Simulation summary

Crystal & Space group & Case & Theory & V/N [Å³ per atom] \\
\hline
Ag₂NiSn & P4/nmm, tetragonal & +1% biaxial strain parallel to (110) & PBEsol & 16.3 \\